First-principles data

When CrTiN<sub>2</sub> [P4/mmm, no. 123] is calculated with PBEsol+SOC (remark: doubtful: it includes the strain energy of another functional's geometry), the E<sub>mix</sub> (ref. TiN and CrN, both Fm-3m) is -49.09 meV per atom.